Simulation summary

Task: estimate the r2SCAN result for Cr2NiIr9 (P4/mmm).
Answer: second-order elastic constant C11 510 GPa, second-order elastic constant C12 214 GPa, second-order elastic constant C13 212 GPa, second-order elastic constant C33 512 GPa, second-order elastic constant C44 236 GPa and second-order elastic constant C66 252 GPa

Q: What does r2SCAN give for KVO2(SeO4)·3H2O (P2_1)?
A: The second-order elastic constant C11 is 125 GPa, the second-order elastic constant C12 is 11.3 GPa, the second-order elastic constant C13 is 23.7 GPa, the second-order elastic constant C22 is 38.3 GPa, the second-order elastic constant C23 is 18.3 GPa and the second-order elastic constant C33 is 41.2 GPa.

Q: What does r2SCAN give for Rb2Si4O9 (P6_3/m)?
A: The second-order elastic constant C11 is 185 GPa, the second-order elastic constant C12 is 29.1 GPa, the second-order elastic constant C13 is 57.9 GPa, the second-order elastic constant C33 is 279 GPa and the second-order elastic constant C44 is 58.9 GPa.

Task: estimate the r2SCAN result for YP3O9 (Cc).
Answer: second-order elastic constant C44 31.4 GPa, second-order elastic constant C55 25.9 GPa, second-order elastic constant C66 35.6 GPa, second-order elastic constant C15 -17.7 GPa, second-order elastic constant C25 -2.3 GPa and second-order elastic constant C35 -2.9 GPa

Task: estimate the r2SCAN result for DyCuS2 (Pnma).
Answer: second-order elastic constant C44 24.0 GPa, second-order elastic constant C55 44.2 GPa and second-order elastic constant C66 24.9 GPa

Q: What does r2SCAN+U give for SrCrF5 (P2_12_12_1)?
A: The second-order elastic constant C11 is 43.6 GPa, the second-order elastic constant C12 is 24.3 GPa, the second-order elastic constant C13 is 31.3 GPa, the second-order elastic constant C22 is 50.5 GPa, the second-order elastic constant C23 is 38.2 GPa and the second-order elastic constant C33 is 93.1 GPa.

Q: What does r2SCAN give for Ti3Zn2Al2 (Cmmm)?
A: The second-order elastic constant C44 is 54.9 GPa, the second-order elastic constant C55 is 101 GPa and the second-order elastic constant C66 is 107 GPa.

Q: What does r2SCAN give for Ag2BeSiS4 (I-4)?
A: The second-order elastic constant C11 is 105 GPa, the second-order elastic constant C12 is 63.9 GPa, the second-order elastic constant C13 is 62.4 GPa, the second-order elastic constant C33 is 86.1 GPa, the second-order elastic constant C44 is 24.7 GPa and the second-order elastic constant C66 is 37.8 GPa.

Q: What does r2SCAN give for T2-phase Nb5GeB2?
A: The second-order elastic constant C11 is 439 GPa, the second-order elastic constant C12 is 111 GPa, the second-order elastic constant C13 is 130 GPa, the second-order elastic constant C33 is 377 GPa, the second-order elastic constant C44 is 160 GPa and the second-order elastic constant C66 is 137 GPa.

Task: estimate the r2SCAN result for SmPS (Pnma).
Answer: second-order elastic constant C44 42.6 GPa, second-order elastic constant C55 42.3 GPa and second-order elastic constant C66 47.2 GPa

Q: What does r2SCAN give for Mn4C (Pm-3m)?
A: The second-order elastic constant C11 is 253 GPa, the second-order elastic constant C12 is 28.0 GPa and the second-order elastic constant C44 is 82.8 GPa.

Q: What does r2SCAN+U give for InMoF6 (R-3)?
A: The second-order elastic constant C11 is 43.4 GPa, the second-order elastic constant C12 is -2.5 GPa, the second-order elastic constant C13 is 26.3 GPa, the second-order elastic constant C33 is 70.4 GPa, the second-order elastic constant C44 is 42.0 GPa and the second-order elastic constant C14 is -20.0 GPa.